{"formula": "loss of H⁻ from HOCH2CH2OH on gas-phase electron attachment to leave neutral HOCH2CH2O", "case": "parent molecule: ethylene glycol", "xc": "CCSD(T)//ωB97X-D3(BJ)", "remark": "not checked against measurements", "thermochemical threshold energy at 0 K [eV]": 3.76}